First-principles data

When ordered Zn0.75Hg0.25S0.25Te0.75 [Pmm2, orthorhombic] is calculated with DFT-LDA, the E_f is -0.42 eV atom⁻¹.